When Mg2PdBi (#123) is calculated with PET-OMat-S (machine-learned potential) (remark: doubtful: it relaxed to a cell whose proportions differ from the given one's by over 8%), the elastic stiffness coefficient c44 is 3.72 GPa and the Voigt-Reuss-Hill Poisson ratio ν_VRH is 0.384.
When Al2S3 (R-3c) is calculated with r2SCAN meta-GGA, the elastic stiffness coefficient c44 is 53.94 GPa, the Voigt-Reuss-Hill Poisson ratio ν_VRH is 0.262, the polycrystalline P-wave velocity is 8.027 km/s, the polycrystalline transverse sound velocity is 4.560 km/s and the elastic Debye temperature θ_D is 585.0 K.
We ran PET-OMAD-S (machine-learned potential) on Ca4GeTe5 (#79) and found that its elastic stiffness coefficient c44 is 16.68 GPa, its highest zone-center phonon frequency of the computed cell is 185.6 cm⁻¹, its Voigt-Reuss-Hill Poisson ratio ν_VRH is 0.226, its polycrystalline P-wave velocity is 3.856 km/s, its polycrystalline transverse sound velocity is 2.295 km/s and its elastic Debye temperature θ_D is 242.4 K.
When Cu5O8 (F-43m) is calculated with DFT (PBEsol), the elastic stiffness coefficient c44 is 53.83 GPa, the maximum site-projected spin moment is 0.528 μ_B, the Voigt-Reuss-Hill Poisson ratio ν_VRH is 0.373, the polycrystalline P-wave velocity is 5.605 km/s, the polycrystalline transverse sound velocity is 2.518 km/s and the elastic Debye temperature θ_D is 386.9 K.
When ordered In0.2Ga0.4Al0.4P (#119) is calculated with MACE-MPA-0 (machine-learned potential), the elastic stiffness coefficient c44 is 52.32 GPa, the Voigt-Reuss-Hill Poisson ratio ν_VRH is 0.293 and the Vickers hardness (empirical model) is 6.110 GPa.
When Sb3Te2 (#166) is calculated with PET-OMat-S (machine-learned potential) (remark: doubtful: it relaxed to a cell whose proportions differ from the given one's by over 8%), the elastic stiffness coefficient c44 is 7.69 GPa, the Voigt-Reuss-Hill Poisson ratio ν_VRH is 0.360, the polycrystalline P-wave velocity is 2.888 km/s, the polycrystalline transverse sound velocity is 1.349 km/s and the elastic Debye temperature θ_D is 141.9 K.
When CsCdBiBr6 (#149) is calculated with PET-OMAD-S (machine-learned potential), the elastic stiffness coefficient c44 is 4.84 GPa, the Voigt-Reuss-Hill Poisson ratio ν_VRH is 0.330, the polycrystalline P-wave velocity is 2.072 km/s, the polycrystalline transverse sound velocity is 1.043 km/s and the elastic Debye temperature θ_D is 101.4 K.
We ran MACE-MPA-0 (machine-learned potential) on YScSb (#129) and found that its elastic stiffness coefficient c44 is 41.45 GPa, its Voigt-Reuss-Hill Poisson ratio ν_VRH is 0.250, its polycrystalline P-wave velocity is 4.823 km/s, its polycrystalline transverse sound velocity is 2.784 km/s and its elastic Debye temperature θ_D is 311.2 K.
When Sr3Ca4Zn (#123) is calculated with PET-MAD-S 1.6 (machine-learned potential), the elastic stiffness coefficient c44 is 13.90 GPa, the Voigt-Reuss-Hill Poisson ratio ν_VRH is 0.220, the polycrystalline P-wave velocity is 3.541 km/s, the polycrystalline transverse sound velocity is 2.121 km/s and the elastic Debye temperature θ_D is 200.5 K.
When ZrCoHg (#189) is calculated with MACE-MPA-0 (machine-learned potential), the elastic stiffness coefficient c44 is 66.12 GPa, the highest zone-center phonon frequency of the computed cell is 212.7 cm⁻¹ and the Voigt-Reuss-Hill Poisson ratio ν_VRH is 0.391.
We ran PET-OMat-S (machine-learned potential) on LaRhNiP2 (P4/nmm) and found that its elastic stiffness coefficient c44 is 98.50 GPa, its Voigt-Reuss-Hill Poisson ratio ν_VRH is 0.273, its polycrystalline P-wave velocity is 5.688 km/s, its polycrystalline transverse sound velocity is 3.179 km/s and its elastic Debye temperature θ_D is 417.0 K.
We ran MACE-MPA-0 (machine-learned potential) on BaZnSe2 (P42/m) and found that its elastic stiffness coefficient c44 is 12.95 GPa, its Voigt-Reuss-Hill Poisson ratio ν_VRH is 0.298, its polycrystalline P-wave velocity is 3.111 km/s, its polycrystalline transverse sound velocity is 1.670 km/s and its elastic Debye temperature θ_D is 166.8 K.
When La2Y6Ge3Se5 (#166) is calculated with PET-OMat-S (machine-learned potential), the elastic stiffness coefficient c44 is 52.18 GPa, the highest zone-center phonon frequency of the computed cell is 201.4 cm⁻¹, the mixing energy relative to La8Ge3Se5 and Y8Ge3Se5 in the R-3m structure is 38.02 meV per atom, the Voigt-Reuss-Hill Poisson ratio ν_VRH is 0.253, the polycrystalline P-wave velocity is 4.539 km/s and the polycrystalline transverse sound velocity is 2.612 km/s.
We ran SevenNet-0+D3(BJ) (machine-learned potential) on CaBi2S4 (#166) and found that its elastic stiffness coefficient c44 is 19.14 GPa and its Voigt-Reuss-Hill Poisson ratio ν_VRH is 0.310.
We ran Stillinger-Weber (force field) on Cd2HgSSe2 (#119) and found that its elastic stiffness coefficient c44 is 33.23 GPa, its Voigt-Reuss-Hill Poisson ratio ν_VRH is 0.276, its polycrystalline P-wave velocity is 3.855 km/s, its polycrystalline transverse sound velocity is 2.146 km/s and its elastic Debye temperature θ_D is 237.5 K.
When GeSe2 (Fdd2) is calculated with MACE-MPA-0 (machine-learned potential), the elastic stiffness coefficient c44 is 17.08 GPa, the Voigt-Reuss-Hill Poisson ratio ν_VRH is 0.245, the polycrystalline P-wave velocity is 2.729 km/s, the polycrystalline transverse sound velocity is 1.585 km/s and the elastic Debye temperature θ_D is 170.8 K.
When NbIr8 (#139) is calculated with MACE-MPA-0 (machine-learned potential), the elastic stiffness coefficient c44 is 220.2 GPa, the Voigt-Reuss-Hill Poisson ratio ν_VRH is 0.281, the polycrystalline P-wave velocity is 5.602 km/s, the polycrystalline transverse sound velocity is 3.094 km/s and the elastic Debye temperature θ_D is 417.8 K.
We ran PET-OMat-S (machine-learned potential) on Zr2TiN (#194) and found that its elastic stiffness coefficient c44 is 44.67 GPa, its Voigt-Reuss-Hill Poisson ratio ν_VRH is 0.281, its polycrystalline P-wave velocity is 5.810 km/s, its polycrystalline transverse sound velocity is 3.208 km/s and its elastic Debye temperature θ_D is 414.4 K.
When Fr2CuF5 (#123) is calculated with DFT (PBEsol) (remark: doubtful), the elastic stiffness coefficient c44 is 14.67 GPa and the Voigt-Reuss-Hill Poisson ratio ν_VRH is 0.306.
When Ti8In2C3N3 (#164) is calculated with PET-OMAD-S (machine-learned potential), the elastic stiffness coefficient c44 is 111.2 GPa and the Voigt-Reuss-Hill Poisson ratio ν_VRH is 0.235.
When Nb2Ta3Al (R-3m) is calculated with PET-MAD-S 1.6 (machine-learned potential), the elastic stiffness coefficient c44 is 74.15 GPa, the highest zone-center phonon frequency of the computed cell is 455.9 cm⁻¹, the Voigt-Reuss-Hill Poisson ratio ν_VRH is 0.305, the polycrystalline P-wave velocity is 4.734 km/s, the polycrystalline transverse sound velocity is 2.507 km/s and the elastic Debye temperature θ_D is 317.0 K.
When Ni2CuAl4 (#160) is calculated with EAM (force field) (remark: doubtful: it relaxed to a cell whose proportions differ from the given one's by over 8%), the elastic stiffness coefficient c44 is 32.51 GPa, the Voigt-Reuss-Hill Poisson ratio ν_VRH is 0.326, the polycrystalline P-wave velocity is 5.167 km/s, the polycrystalline transverse sound velocity is 2.628 km/s and the elastic Debye temperature θ_D is 360.2 K.
We ran PET-OMat-S (machine-learned potential) on Ti3CuZn2 (#123) (remark: doubtful: the cell is unstable against strain in DFT) and found that its elastic stiffness coefficient c44 is 82.26 GPa and its Voigt-Reuss-Hill Poisson ratio ν_VRH is 0.364.
We ran MACE-MPA-0 (machine-learned potential) on CsNaPH (#156) and found that its elastic stiffness coefficient c44 is 8.10 GPa and its Voigt-Reuss-Hill Poisson ratio ν_VRH is 0.235.
When BaSr2CaSb2O (#107) is calculated with MACE-MPA-0 (machine-learned potential), the elastic stiffness coefficient c44 is 17.96 GPa, the Voigt-Reuss-Hill Poisson ratio ν_VRH is 0.240, the polycrystalline P-wave velocity is 3.723 km/s, the polycrystalline transverse sound velocity is 2.176 km/s and the elastic Debye temperature θ_D is 227.8 K.
When WMo2Cr (#123) is calculated with DFT (PBEsol), the elastic stiffness coefficient c44 is 99.60 GPa, the Voigt-Reuss-Hill Poisson ratio ν_VRH is 0.315, the polycrystalline P-wave velocity is 6.032 km/s, the polycrystalline transverse sound velocity is 3.133 km/s and the elastic Debye temperature θ_D is 428.5 K.
We ran DFT-LDA on Ba2TeH2 (I4/mmm) and found that its elastic stiffness coefficient c44 is 21.63 GPa, its Voigt-Reuss-Hill Poisson ratio ν_VRH is 0.279, its polycrystalline P-wave velocity is 3.522 km/s, its polycrystalline transverse sound velocity is 1.950 km/s and its elastic Debye temperature θ_D is 221.8 K.
We ran SevenNet-0 (machine-learned potential) on Na2TiF6 (#162) and found that its elastic stiffness coefficient c44 is 26.86 GPa, its highest zone-center phonon frequency of the computed cell is 572.3 cm⁻¹, its Voigt-Reuss-Hill Poisson ratio ν_VRH is 0.280, its polycrystalline P-wave velocity is 4.882 km/s, its polycrystalline transverse sound velocity is 2.700 km/s and its elastic Debye temperature θ_D is 376.4 K.
We ran DFT (PBEsol) on ZnReF6 (#148) and found that its elastic stiffness coefficient c44 is 35.66 GPa, its maximum site-projected spin moment is 1.709 μ_B, its Voigt-Reuss-Hill Poisson ratio ν_VRH is 0.142, its polycrystalline P-wave velocity is 3.037 km/s, its polycrystalline transverse sound velocity is 1.962 km/s and its elastic Debye temperature θ_D is 270.3 K.
We ran DFT (PBEsol) on ScIn2CrO6 (#146) and found that its elastic stiffness coefficient c44 is 83.80 GPa, its maximum site-projected spin moment is 2.503 μ_B, its Voigt-Reuss-Hill Poisson ratio ν_VRH is 0.314, its polycrystalline P-wave velocity is 6.841 km/s, its polycrystalline transverse sound velocity is 3.562 km/s and its elastic Debye temperature θ_D is 525.6 K.
When MgScNi (#123) is calculated with SevenNet-0 (machine-learned potential) (remark: doubtful: it relaxed to a cell whose proportions differ from the given one's by over 8%), the elastic stiffness coefficient c44 is 32.87 GPa, the Voigt-Reuss-Hill Poisson ratio ν_VRH is 0.349, the polycrystalline P-wave velocity is 5.079 km/s, the polycrystalline transverse sound velocity is 2.449 km/s and the elastic Debye temperature θ_D is 313.0 K.
When Ta5Ti3C8 (#160) is calculated with MACE-MPA-0 (machine-learned potential), the elastic stiffness coefficient c44 is 237.7 GPa and the Voigt-Reuss-Hill Poisson ratio ν_VRH is 0.232.